Simulation summary

ordered Ta$_{1.25}$Nb$_{0.75}$O$_{3}$(100) [P1, No. 1] by r2SCAN => surface energy 1.12 J/m²